With HSE, we obtain for a Si dangling bond (backed by two Si and one Ge) with added F near the interface of SiO2 on Si0.75Ge0.25(110) strained to Si (distance from interface 2 into the Si0.75Ge0.25: 0.9 Å) (remark: one site in one model; the site was built around H, so may be tight; a lower structure may be missing; not checked against measurements) a binding energy (positive if bound) relative to interstitial F 9.5 Å into the Si0.75Ge0.25 (Fermi level at the VBM of Si0.75Ge0.25) of 2.39 eV, a binding energy (positive if bound) relative to interstitial F 9.5 Å into the Si0.75Ge0.25 (Fermi level at mid-gap of Si0.75Ge0.25) of 2.84 eV and a binding energy (positive if bound) relative to interstitial F 9.5 Å into the Si0.75Ge0.25 (Fermi level at the CBM of Si0.75Ge0.25) of 2.58 eV.